Simulation summary

crystal & symmetry & theory & result \\
\hline
Mn₂NiCuN & P4/mmm & r2SCAN & magnetic moment per atom 0.00 Bohr magnetons per atom \\
m = 4 monophosphate tungsten bronze W₂O₄(PO₄) & - & r²SCAN+U & C_abs/V of a small sphere in water (400–700 nm) 9.5 μm²/μm³; C_abs/V of a small sphere in water (700–1350 nm) 19 μm²/μm³ \\